Simulation summary

crystal, space group, method, average volume per atom [Å^3/atom]
AlCs2FH4, "P4/mmm, #123", r2SCAN+D3(BJ), 19.8
HfRuGe, P-62m, PET-OMat-S (machine-learned potential), 16.4